Crystal & Case & Functional & Shortest bond length from Sn to ammonia [Å] & Longest bond length from Sn to ammonia [Å] \\
\hline
[Sn(NH₃)₄]²⁺ complex in water & distorted seesaw, singlet & B3LYP-D4/C-PCM with no outer waters & 2.319 & 2.490 \\